Crystal  Space group  Method  Result
NiPt5  P4/mmm, no. 123  DFT (r2SCAN)  interband contribution to ε2 at 3 eV 12; interband contribution to ε2 at 5 eV 4.8
Na(CH4ON2)Cl·H2O  C2, no. 5  r2SCAN+rVV10  ratio of bulk to shear moduli (K/G) 2.37; longitudinal sound velocity vL 4.34 km/s; transverse sound velocity 2.26 km/s; average acoustic velocity 2.53 km/s; Debye temperature θD 341 K; minimum lattice thermal conductivity κ_min 1.0 W/(m·K)